Computed values

Calculations on monoclinic MoCsBr6 (space group #15) with r2SCAN+U+rVV10 shifted to the HSE06 gap yield a refractive index at 589 nm (at 14° from a) of 1.20, a refractive index at 589 nm (along b) of 1.40 and a refractive index at 589 nm (at 25° from c) of 2.10. Calculations on YHfNi2Al4 (space group Amm2) with r2SCAN yield a volume of 16.3 Å³/atom. Calculations on orthorhombic UCoBaS3 (space group #63) with r2SCAN yield a site moments (Co) of -1.65 μB and a site moments (U) of 2.23 μB. With r2SCAN+rVV10, we obtain for triclinic C4H14N2O7S2Zn (space group #2) a mean Bader basin volume (N) of 10.0 Å³, a mean Bader basin volume (H) of 4.2 Å³, a mean Bader basin volume (Zn) of 10.6 Å³, a mean Bader basin volume (C) of 8.0 Å³, a mean Bader basin volume (O) of 15.7 Å³ and a mean Bader basin volume (S) of 13.6 Å³. Calculations on Na4Ag2AsP (space group Amm2) with r2SCAN yield an energy above hull of 1 meV/atom, a cohesive energy of 2.49 eV/atom and a density of 3.89 g/cm³. Calculations on orthorhombic Zn7Co5Sc (space group #44) with r2SCAN yield a site moments (Sc) of -0.10 μB. Calculations on ZrNiPt2 (space group I4/mmm) with r2SCAN yield a permittivity at 633 nm (ε1) of 11 and a permittivity at 633 nm (ε2) of 19. With r2SCAN+rVV10, we obtain for tetragonal CoBaGe (space group #129) a net magnetic moment of 0.00 μB/atom. Calculations on monoclinic Zn7Pd4La3 (space group #12) with r2SCAN yield a formation energy of -0.61 eV/atom. Calculations on orthorhombic In4Ag4Ba3 (space group #71) with r2SCAN yield a bulk modulus of 40 GPa. With r2SCAN+U, we obtain for monoclinic vanadium dioxide (space group #9) a bulk over shear modulus of 1.97, a longitudinal sound speed of 6.87 km/s, a transverse sound speed of 3.77 km/s, a mean sound speed of 4.21 km/s, a Debye temperature of 558 K and a minimum lattice thermal conductivity of 1.6 W/(m K). Experimentally, VO2 (semiconducting (low-temperature), P21/c) has a Debye temperature of 750 K (150 to 300 K, calorimetric, heat capacity). With HSE06, we obtain for orthorhombic CdHgTe2 (space group #60) a calculated band gap of 1.50 eV. With r2SCAN, we obtain for Sc4NbZn5 (space group P4/mmm) a permittivity at 633 nm (ε1) of 1.1 and a permittivity at 633 nm (ε2) of 19. With HSE06, we obtain for Y4GeO8 (space group Pnma) a calculated band gap of 5.01 eV. With r2SCAN+rVV10, we obtain for monoclinic Ba6Ge2NF (space group #14) a gap slope with pressure of -47.2 meV/GPa, a calculated gap slope with log volume of 1.65 eV, a calculated least direct gap slope with log volume of 1.94 eV and a hydrostatic bulk modulus of 34.9 GPa. Calculations on orthorhombic GaSr2SbSe5 (space group #36) with r2SCAN+rVV10 yield a distance to the next valence band of 0.28 eV. Calculations on orthorhombic ZnNi5Sc6 (space group #65) with r2SCAN yield an electrons per atom (filled shells, Sc 3d) of 2.0, a band centre from the Fermi level (filled shells, Sc 3d) of -2.07 eV, an electrons per atom (filled shells, Ni 3d) of 8.9, a band centre from the Fermi level (filled shells, Ni 3d) of -2.07 eV, an electrons per atom (filled shells, Zn 3d) of 9.9 and a band centre from the Fermi level (filled shells, Zn 3d) of -7.52 eV. With r2SCAN, we obtain for cubic Pd20Y3P6 (space group #225) a colour CIELAB (L*) of 73, a colour CIELAB (a*) of 3, a colour CIELAB (b*) of 6 and a colour CIELAB (C*) of 7. Calculations on monoclinic Ni3SiS4 (space group #5) with r2SCAN yield a largest spin moment within a sphere of 0.99 μB. Calculations on tetragonal AuCoSrP (space group #129) with r2SCAN yield an elastic constant (C11) of 161 GPa, an elastic constant (C12) of 50.3 GPa, an elastic constant (C13) of 51.6 GPa, an elastic constant (C33) of 109 GPa, an elastic constant (C44) of 21.8 GPa and an elastic constant (C66) of 67.2 GPa. Calculations on AgCrHfS4 (space group P2) with r2SCAN yield a sizes of spin moments (with spin-orbit coupling, Cr) of 2.75 μB. Calculations on Sr3PdZn3 (space group C2/m) with r2SCAN yield a field gradient Vzz (Pd) of -4.12 ×10²¹ V/m², a field gradient's asymmetry (Pd) of 0.61, a quadrupole coupling size (Pd) of 65.7 MHz and a highest NQR line (Pd) of 18.5 MHz. With r2SCAN, we obtain for α-Ir2CeSi2 a states at the Fermi level of 0.57 per eV per atom. With r2SCAN+rVV10, we obtain for monoclinic TaFeTe3 (space group #11) an electrons per atom (filled shells, Te 5p) of 4.3 and a band centre from the valence band top (filled shells, Te 5p) of -3.11 eV. Calculations on monoclinic ZnCr2Se4O12 (space group #7) with r2SCAN+U yield a hole mass (along b) of 3.9 m_e and a hole mass (normal to the ab plane) of 6.8 m_e. Calculations on HfTaSn (space group I4/mmm) with r2SCAN yield a permittivity at 633 nm (ε1) of 2.2 and a permittivity at 633 nm (ε2) of 20. Calculations on monoclinic Al7Ti3 (space group #12) with r2SCAN yield a volume of 15.7 Å³/atom. With r2SCAN+U, we obtain for rhombohedral NiLa2Ba2Te2O12 (space group #148) a field gradient Vzz (Ba) of 7.16 ×10²¹ V/m², a field gradient's asymmetry (Ba) of 0.00, a quadrupole coupling size (Ba) of 40.9 MHz, a highest NQR line (Ba) of 20.4 MHz, a field gradient Vzz (La) of -4.44 ×10²¹ V/m² and a field gradient's asymmetry (La) of 0.00. With r2SCAN+U shifted to the HSE06 gap, we obtain for trigonal VSnSbO6 (space group #163) a refractive index at long wavelengths of 2.06, an electronic permittivity of 4.26, a refractive index at 589 nm of 2.13, a birefringence at long wavelengths of 0.128, a birefringence at 589 nm of 0.153 and an onset of direct absorption at 1 per μm of 2.89 eV. With r2SCAN shifted to the HSE06 gap, we obtain for CsSbTeO6 (space group P312) an onset of direct absorption at 1 per μm of 5.14 eV, a calculated onset above band gap of 0.64 eV, an onset of direct absorption at 10 per μm of 5.46 eV, a direct absorption at 589 nm of 0.00 per μm and an efficiency of an ideal solar cell 0.5 μm thick by direct absorption of 0.0 %. With r2SCAN, we obtain for monoclinic Al4Au2Sc3 (space group #12) a colour CIELAB (L*) of 75, a colour CIELAB (a*) of 1, a colour CIELAB (b*) of 8 and a colour CIELAB (C*) of 8. Calculations on cubic ZnCuPdNi (space group #216) with r2SCAN yield an electrons per atom (filled shells, Ni 3d) of 9.0, a band centre from the Fermi level (filled shells, Ni 3d) of -1.31 eV, an electrons per atom (filled shells, Pd 4d) of 9.5, a band centre from the Fermi level (filled shells, Pd 4d) of -3.38 eV, an electrons per atom (filled shells, Cu 3d) of 9.8 and a band centre from the Fermi level (filled shells, Cu 3d) of -2.59 eV.